Simulation summary

Ti7MnC8 (No. 225)
functional: DFT-r2SCAN
net magnetic moment: 0.2 μB per atom

YSc<sub>3</sub>Te<sub>6</sub> (Fdd2)
functional: r²SCAN+rVV10
net magnetic moment: 0.0 μB per atom

Ag<sub>3</sub>GaI<sub>4</sub> (P1)
functional: r²SCAN+rVV10
net magnetic moment: 0.0 μB per atom

BaZnSbTe<sub>4</sub> (I4/mcm)
functional: DFT-r2SCAN
net magnetic moment: 0.0 μB per atom